DFT results

crystal, symmetry, case, method, remark, "binding energy to the dislocation (positive if they attract, Fermi level at mid-gap, charge -1 at the core and 0 in the bulk) [eV]", "binding energy to the dislocation (positive if they attract, charge 0) [eV]", "binding energy to the dislocation (positive if they attract, charge -1) [eV]"
Si, Fd-3m, "Cr on Si's site at the perfect screw dislocation, Burgers vector 1/2⟨110⟩, line along ⟨110⟩, core structure: glide set, reconstructed with a double period, one defect per 15.4 Å of line", r²SCAN, this method missed its lab check, 1.02, 0.82, 1.41